First-principles data

When a (10$\bar{1}$) slab of Ca$_{5}$P$_{8}$ in C2/m, #12 (P-terminated, with P and Ca$_{5}$P$_{4}$ beneath, from the bulk band edges) is calculated with HSE06 hybrid DFT, the conduction band minimum below the vacuum level is 2.84 eV.